[DD-PBE0 on HSE06 geometries] 3C-silicon carbide (space group F-43m), Zn-for-Si substitution, 3C polytype, charge 0, spin 1, about C3v symmetry, nucleus: Si with 4 C at 1.85 to 1.89 Å, 1.85 Å from the atom with the most spin, mean of 3 alike: net unpaired spin inside the atomic Voronoi polyhedron = 0.000 electrons
[DD-PBE0 on HSE06 geometries] HZO (space group Pc), complex formed by a Si-for-Hf substitution and a vacancy on the O sublattice, polar orthorhombic phase, Hf and Zr in alternate (001) planes, charge +1, spin 1/2, on the O site with 2 Hf and 2 Zr at a mean 2.19 Å, about C1 symmetry, nucleus: Si with 5 O at 1.72 to 1.87 Å, part of the defect, 3.79 Å from the atom with the most spin (remark: this charge is never the stable one): net unpaired spin inside the atomic Voronoi polyhedron = 0.001 electrons
[DD-PBE0 on HSE06 geometries] zircon-type hafnium silicate, Fe-for-Hf substitution, charge -2, spin 2, about D2d symmetry, nucleus: Fe with 8 O at 2.16 to 2.39 Å, part of the defect and with the most spin: net unpaired spin inside the atomic Voronoi polyhedron = 3.775 electrons
[r²SCAN on HSE06 geometries] zincblende SiGe (space group F-43m), Mn-for-Si substitution, an ordered alloy, charge -2, spin 5/2, about Td symmetry, nucleus: Si with 4 Ge at 2.39 to 2.40 Å, 7.88 Å from the atom with the most spin, mean of 12 alike (remark: a mean over unlike nuclei or directions): net unpaired spin inside the atomic Voronoi polyhedron = 0.005 electrons
[PBEsol on HSE06 geometries] zinc-blende GaP (space group F-43m), Ge on P's site, charge 0, spin 1/2, about C1 symmetry, nucleus: P with 4 Ga at 2.36 to 2.39 Å, 3.8 Å from the atom with the most spin (remark: sensitive to the k-mesh): net unpaired spin inside the atomic Voronoi polyhedron = 0.047 electrons
[DD-PBE0 on HSE06 geometries] sapphire (alumina), complex formed by a C-for-Al substitution and a Zr-for-Al substitution, charge +1, spin 1/2, about C3 symmetry, nucleus: Al with 6 O at 1.77 to 2.21 Å, 3.0 Å from the atom with the most spin, mean of 3 alike (remark: this charge is never the stable one): net unpaired spin inside the atomic Voronoi polyhedron = 0.003 electrons
[DD-PBE0 on HSE06 geometries] HfO2 (space group Pca21), Al on Hf's site next to interstitial H, charge +1, spin 1/2, about C1 symmetry, nucleus: Hf with 7 O at 2.08 to 2.28 Å, 3.46 Å from the atom with the most spin (remark: a lower, rearranged state exists; the electron may be partly the host's own): net unpaired spin inside the atomic Voronoi polyhedron = -0.003 electrons
[PBEsol on HSE06 geometries] rutile SnO2 (space group P42/mnm), Ca on Sn's site, charge 0, spin 1, about C2v symmetry, nucleus: Sn with 6 O at 1.99 to 2.08 Å, 4.78 Å from the atom with the most spin, mean of 2 alike: net unpaired spin inside the atomic Voronoi polyhedron = -0.001 electrons
[hybrid DFT (HSE06)] germanium, substitutional Mg, at the measured lattice, charge -1, spin 1/2, about Cs symmetry, nucleus: Ge with 4 Ge at 2.44 to 2.46 Å, 6.32 Å from the atom with the most spin, mean of 2 alike (remark: not fully relaxed; probably depends on the cell's size; sensitive to the k-mesh): net unpaired spin inside the atomic Voronoi polyhedron = 0.022 electrons, s-projected spin magnetization within the atom's PAW sphere = 0.001 electrons, p-orbital spin population in the atom's PAW sphere = 0.014 electrons, d-orbital spin population in the atom's PAW sphere = 0.001 electrons
[DD-PBE0 on HSE06 geometries] silicon, substitutional Bi, charge 0, spin 1/2, about Td symmetry, nucleus: Si with 4 Si at 2.36 Å, 6.8 Å from the atom with the most spin, mean of 4 alike (remark: the cell is far too small for this state): net unpaired spin inside the atomic Voronoi polyhedron = 0.002 electrons
[PBEsol on HSE06 geometries] monoclinic ZrO2 (space group P21/c), Co on Zr's site, charge -1, spin 2, about C1 symmetry, nucleus: Co with 5 O at 1.89 to 2.30 Å, part of the defect and with the most spin: net unpaired spin inside the atomic Voronoi polyhedron = 2.936 electrons
[DD-PBE0 on HSE06 geometries] rutile (titanium dioxide), vanadium-for-Ti substitution, charge -1, spin 1, about D2h symmetry, nucleus: Ti with 6 O at 1.93 to 2.00 Å, 3.57 Å from the atom with the most spin, mean of 4 alike: net unpaired spin inside the atomic Voronoi polyhedron = 0.006 electrons
[r²SCAN on HSE06 geometries] gallium arsenide, complex formed by a Se-for-As substitution and a vacancy on the Ga sublattice, charge -1, spin 1/2, about Cs symmetry, nucleus: Ga with 4 As at 2.43 to 2.48 Å, 2.43 Å from the atom with the most spin, mean of 2 alike (remark: probably depends on the cell's size): net unpaired spin inside the atomic Voronoi polyhedron = 0.007 electrons
[r²SCAN on HSE06 geometries] diamond (carbon), complex formed by substitutional Be and a C vacancy, charge -3, spin 1/2, about Cs symmetry, nucleus: C with 4 C at 1.54 to 1.56 Å, 2.48 Å from the atom with the most spin, mean of 2 alike: net unpaired spin inside the atomic Voronoi polyhedron = 0.018 electrons
[hybrid DFT (HSE06)] sinoite (disilicon dinitride oxide), complex formed by a C-for-N substitution and a N-on-O antisite, charge -1, spin 1/2, about C1 symmetry, nucleus: Si with 1 O at 1.63 Å, 2 N at 1.72 to 1.74 Å and 1 C at 1.79 Å, 1.79 Å from the atom with the most spin: net unpaired spin inside the atomic Voronoi polyhedron = 0.021 electrons, s-projected spin magnetization within the atom's PAW sphere = -0.004 electrons, p-orbital spin population in the atom's PAW sphere = -0.004 electrons, d-orbital spin population in the atom's PAW sphere = 0.011 electrons
[hybrid DFT (HSE06)] cubic yttrium oxide (space group Ia-3), Cl-for-O substitution, charge -1, spin 1, about C1 symmetry, nucleus: Y with 6 O at 2.23 to 2.37 Å, 3.53 Å from the atom with the most spin, mean of 2 alike: net unpaired spin inside the atomic Voronoi polyhedron = 0.141 electrons, s-projected spin magnetization within the atom's PAW sphere = 0.006 electrons, p-orbital spin population in the atom's PAW sphere = 0.024 electrons, d-orbital spin population in the atom's PAW sphere = 0.068 electrons, atomic f spin population ρf (PAW sphere) = 0.004 electrons
[hybrid DFT (HSE06)] magnesium oxide, Hg-for-Mg substitution, charge -1, spin 1/2, about Oh symmetry, nucleus: Hg with 6 O at 2.36 Å, part of the defect and with the most spin: net unpaired spin inside the atomic Voronoi polyhedron = 0.325 electrons, s-projected spin magnetization within the atom's PAW sphere = 0.317 electrons, p-orbital spin population in the atom's PAW sphere = -0.005 electrons, d-orbital spin population in the atom's PAW sphere = 0.001 electrons
[PBEsol on HSE06 geometries] indium phosphide, In-on-P antisite, charge -1, spin 1/2, about Cs symmetry, nucleus: In with 4 P at 2.55 to 2.56 Å, 6.51 Å from the atom with the most spin, mean of 2 alike: net unpaired spin inside the atomic Voronoi polyhedron = 0.015 electrons
[PBEsol on HSE06 geometries] wurtzite AlN (space group P63mc), Li on Al's site next to Sc on Al's site, charge 0, spin 1, about Cs symmetry, nucleus: Sc with 5 N at 2.02 to 2.88 Å, part of the defect, 4.42 Å from the atom with the most spin: net unpaired spin inside the atomic Voronoi polyhedron = 0.018 electrons
[hybrid DFT (HSE06)] alpha-quartz SiO2 (space group P3221), C on O's site next to interstitial K, charge 0, spin 1/2, about C1 symmetry, nucleus: Si with 3 O at 1.61 to 1.62 Å and 1 C at 1.82 Å, 1.82 Å from the atom with the most spin: net unpaired spin inside the atomic Voronoi polyhedron = 0.013 electrons, s-projected spin magnetization within the atom's PAW sphere = -0.005 electrons, p-orbital spin population in the atom's PAW sphere = -0.005 electrons, d-orbital spin population in the atom's PAW sphere = 0.007 electrons
[PBEsol on HSE06 geometries] gallium nitride, complex formed by a Ca-for-Ga substitution and a Mn-for-Ga substitution, charge 0, spin 3/2, about Cs symmetry, nucleus: Ga with 4 N at 1.93 to 1.95 Å, 3.23 Å from the atom with the most spin, mean of 2 alike: net unpaired spin inside the atomic Voronoi polyhedron = 0.017 electrons
[r²SCAN on HSE06 geometries] IGZO (space group P2/m), W-for-Ga substitution, Ga and Zn ordered in rows, charge +1, spin 1, about Cs symmetry, nucleus: Zn with 4 O at 1.95 to 2.03 Å, 3.24 Å from the atom with the most spin, mean of 2 alike: net unpaired spin inside the atomic Voronoi polyhedron = 0.006 electrons